Simulation summary

We ran DFT (PBE) on In₄K (space group I4/mmm, No. 139) and found that its a-axis length is 4.949 Å and its lattice constant c is 12.95 Å.